Formula, Case, Functional, Remark, Result
pre-reactive complex of CH3CH(CH3)OH and Pt(acac)2 on the gas-phase protolysis path eliminating acacH to give Pt(CH3CH(CH3)O)(acac), "singlet; Hacac: acetylacetone (enol), acac: acetylacetonate", ωB97X-D3(BJ), -, interatomic distance R(Pt-O) for the bond cleaved during the reaction 1.99 Å; Mayer bond order for the platinum–oxygen bond that undergoes cleavage in the reaction 1.19; interatomic distance R(H-O) for the bond cleaved during the reaction 0.97 Å; Mayer bond order for the hydrogen–oxygen bond that undergoes cleavage in the reaction 0.95; Pt–O distance (bond formed in the reaction) 3.92 Å; platinum-oxygen bond order from Mayer analysis for the bond that the reaction forms 0.00
"H/Ru(0001) (1 ML, fcc hollow)", "O atom (in a molecule with no bond to the surface; bonded to C and Hf; O-C 1.39 Å, O-Hf 1.90 Å) of intact adsorbed Hf(OMe)4, coverage 0.99 per nm²", PBEsol ΔSCF on r2SCAN+rVV10 geometries, not checked against measurements; the hole is probably overscreened in this small cell, "core-level O 1s binding-energy shift (relative to O bonded to C and Hf in gaseous Hf(OMe)4, after adding the adsorbate-free surface's work function) 0.37 eV"
oxidative reaction of H2O2 with the Si–H bond of the silicon model cluster Si(SiH3)3–H in aqueous medium, "no further explicit waters, etchant at 1 mol/L, one-step oxidation", ωB97M-V/C-PCM//B3LYP-D4, this method missed its lab check, ΔG of the reactant complex vs. separated reactants (25 °C) 31.7 kJ mol⁻¹; Gibbs free energy of the product complex relative to the separated reactants at 25 °C -384.4 kJ mol⁻¹
clean W(110) surface, "surface W atom (bonded to 10 W, and to In of the adsorbate; level with the adsorbate-free surface's top heavy atom; one of 3 alike) beside the adsorbed product of the step InMe3 → InMe2* + Me*, coverage 0.88 per nm²", r2SCAN ΔSCF on r2SCAN+rVV10 geometries, "its lab check passed, but had no case like this; the product may have lower forms", "W 4f7/2 BE (vs. EF, one-point calibration to experiment) 31.16 eV; XPS chemical shift of W 4f7/2 from the substrate component -0.23 eV; initial-state component of the W 4f7/2 binding energy shift with respect to the substrate line -0.08 eV; final-state component of the W 4f7/2 CLS (referenced to the substrate line) -0.15 eV"